Calculated properties

Sn3S2Se (space group #12)
functional: rev-vdW-DF2
cell parameter a: 11.63 Å
b-axis lattice constant: 4.141 Å
length of lattice vector c: 12.49 Å
mass per unit volume: 5.513 g/cm³
average nearest-neighbour interatomic distance: 2.652 Å
∠(a, c) of the conventional cell: 90.09 deg

Al2V3Ti3C4 (space group #164)
functional: r2SCAN
cell volume per atom: 11.7 Å³/atom